Rh in Fm-3m, Rh interstitial at the (1/2)⟨110⟩ dislocation of 60° character, b = 1/2⟨110⟩, line direction ⟨110⟩, slip plane (111), defect spacing of 8.0 Å along the line by DFT (PBEsol) -> distance from the dislocation core center to the most stable site 2.4 Å, excess Voronoi cell volume at its preferred segregation site in the solute-free core 4.2 %
GaAs in F-43m, V_As at the As core of the 90° Shockley partial dislocation, Burgers vector 1/6⟨112⟩, line along ⟨110⟩, glide plane (111), core structure: glide set, with the double-period reconstruction, one defect per 16.0 Å of line by DFT (r2SCAN) (remark: a neighbour fills the vacancy at the core or in the bulk) -> distance from the dislocation core center to the most stable site, q = -1 0.5 Å
AlN in P6_3mc, N vacancy at the a-type threading edge dislocation, Burgers vector 1/3⟨11-20⟩, line along [0001], glide plane (1-100), core structure: 4 ring, one defect per 10.0 Å of line by DFT (r2SCAN) -> distance from the dislocation core center to the most stable site, q = +1 1.8 Å, excess Voronoi volume of its most stable site in the clean dislocation core, for charge state +1 -3.2 %
SiC in P63mc, interstitial Si at the C core of the basal 90° Shockley partial, 4H polytype, Burgers vector 1/3⟨1-100⟩, line along ⟨11-20⟩, glide plane (0001), core structure: glide set, with the double-period reconstruction, one defect per 12.3 Å of line by DFT (r2SCAN) -> distance from the dislocation core center to the most stable site, q = +1 0.6 Å, excess Voronoi volume of its most stable site in the clean dislocation core, for charge state +1 -1.0 %
GaN in P6_3mc, nitrogen vacancy at the mixed (a+c) threading dislocation, 1/3⟨11-23⟩ dislocation on (1-100), line parallel to [0001], energetically preferred core among those found, defect–defect distance along the line 10.4 Å by DFT (r2SCAN) -> distance from the dislocation core center to the most stable site, q = +1 2.1 Å, excess Voronoi volume of its most stable site in the clean dislocation core, for charge state +1 2.7 %
Ru in P6_3/mmc, V_Ru at the ⟨a⟩-type edge dislocation on the prismatic plane, slip vector 1/3⟨11-20⟩, slip plane (1-100), dislocation line parallel to [0001], linear defect density 1 per 8.5 Å by DFT (PBEsol) -> distance from the dislocation core center to the most stable site 0.6 Å